DFT results

With DD-RSH-CAM with spin-orbit coupling, we obtain for chalcopyrite CuBSe<sub>2</sub> (I-42d, #122) a computed bandgap difference (lowest direct − fundamental, DD-RSH-CAM) of 0.00 eV.
Calculations on NaFeSnO<sub>4</sub> (P2<sub>1</sub>/c, #14) with r2SCAN+U yield a volume of 11 Å³/atom.
Calculations on Ni3RhAl4 (P4/mmm) with r²SCAN yield a √⟨v_F²⟩ of 6.58 10⁵ m/s, an unscreened plasma frequency along a of 5.85 eV, a Drude plasma frequency for E ∥ b of 5.85 eV and a plasma frequency for light polarized along c of 4.75 eV.
With r²SCAN, we obtain for Hf<sub>4</sub>Ni<sub>3</sub>Rh (Pmm2, #25) a bulk modulus B of 165 GPa.
Calculations on Pd<sub>2</sub>MnIn (Fm-3m, #225) with r²SCAN yield a modulus of rigidity of 34 GPa and an elastic modulus (E) of 95 GPa.
With r²SCAN, we obtain for Nb<sub>5</sub>W<sub>3</sub> (P4/mmm, #123) a modulus of rigidity of 54 GPa and an elastic modulus (E) of 150 GPa.
With HSE06, we obtain for Cd<sub>3</sub>BeSe<sub>4</sub> (I-42m, #121) a computed VBM–CBM gap of 2.0 eV.
Calculations on AgMgGaSe<sub>3</sub> (I-42d, #122) with an optimally tuned hybrid with spin-orbit coupling yield a computed VBM–CBM gap of 2.5 eV.